compound, symmetry, method, result
AgRhTe4, P2/m, r2SCAN+rVV10, (ρλ)_max (worst transport axis) 91.2 ×10⁻¹⁶ Ω m²
Ti3NbRh2, P4/mmm, r2SCAN, (ρλ)_max (worst transport axis) 30.7 ×10⁻¹⁶ Ω m²
Sm5Ru19P12, P-62m, r2SCAN, (ρλ)_max (worst transport axis) 74.6 ×10⁻¹⁶ Ω m²
Ta3Zn4, I4/mmm, r2SCAN, (ρλ)_max (worst transport axis) 28.9 ×10⁻¹⁶ Ω m²
Sc7Mg2, P-31m, r2SCAN, (ρλ)_max (worst transport axis) 42.2 ×10⁻¹⁶ Ω m²; degree of spin polarization of the current -10 %
HfNb2Fe9, R-3m, r2SCAN, (ρλ)_max (worst transport axis) 27.2 ×10⁻¹⁶ Ω m²; degree of spin polarization of the current -1 %
CuTa2Se6, C2/m, r2SCAN+rVV10, (ρλ)_max (worst transport axis) 101 ×10⁻¹⁶ Ω m²
Sc4Ag3Al, P4/mmm, r2SCAN, (ρλ)_max (worst transport axis) 23.9 ×10⁻¹⁶ Ω m²
CoNiB, Fdd2, r2SCAN, (ρλ)_max (worst transport axis) 18.9 ×10⁻¹⁶ Ω m²; degree of spin polarization of the current 43 %
ZnIn5, P-6m2, r2SCAN, (ρλ)_max (worst transport axis) 9.25 ×10⁻¹⁶ Ω m²
HfZrPd4Zn2, P4/mmm, r2SCAN, (ρλ)_max (worst transport axis) 10.7 ×10⁻¹⁶ Ω m²
PdCuIn4, I422, r2SCAN, (ρλ)_max (worst transport axis) 10.1 ×10⁻¹⁶ Ω m²
AgNiTe2, R-3m, r2SCAN, (ρλ)_max (worst transport axis) 17.4 ×10⁻¹⁶ Ω m²; degree of spin polarization of the current 39 %
As3Se2, R-3m, r2SCAN+rVV10, (ρλ)_max (worst transport axis) 29.7 ×10⁻¹⁶ Ω m²
Sr2ZnIn7, P-4m2, r2SCAN, (ρλ)_max (worst transport axis) 61.7 ×10⁻¹⁶ Ω m²
Ba3Cu17AgP6, C2/m, r2SCAN, (ρλ)_max (worst transport axis) 32.1 ×10⁻¹⁶ Ω m²
Hf2Mn4Ga3C3, C2/c, r2SCAN, (ρλ)_max (worst transport axis) 32.4 ×10⁻¹⁶ Ω m²; degree of spin polarization of the current 1 %
Ru3RhGa4, Pmmm, r2SCAN, (ρλ)_max (worst transport axis) 12.7 ×10⁻¹⁶ Ω m²
Ta4Nb2Fe7, R-3m, r2SCAN, (ρλ)_max (worst transport axis) 45.4 ×10⁻¹⁶ Ω m²
ScRhIrSn, I-4m2, r2SCAN, (ρλ)_max (worst transport axis) 67.9 ×10⁻¹⁶ Ω m²
CaNi2Si, Pmmn, r2SCAN, (ρλ)_max (worst transport axis) 139 ×10⁻¹⁶ Ω m²
La4CoRu, P21/c, r2SCAN, (ρλ)_max (worst transport axis) 57.2 ×10⁻¹⁶ Ω m²
Nb2Pd9Bi, P4/mmm, r2SCAN, (ρλ)_max (worst transport axis) 37.5 ×10⁻¹⁶ Ω m²
MnFe5Al4, Pmm2, r2SCAN, (ρλ)_max (worst transport axis) 45.4 ×10⁻¹⁶ Ω m²